Simulation summary

When VCo2Pt2 (space group R-3m) is calculated with r²SCAN, the energy of formation is -0.2 eV per atom.